## Zn2AgMgCa [Imm2]
DFT-r2SCAN results
ωp: 6.68 eV
RMS Fermi velocity: 8.46 ×10⁵ m/s
ρλ: 9.96 ×10⁻¹⁶ Ω m²
ωp,min: 6.58 eV
maximum plasma frequency: 6.87 eV
electrical resistivity times electron mean free path (ρ·λ) for transport along the best axis: 9.20 ×10⁻¹⁶ Ω m²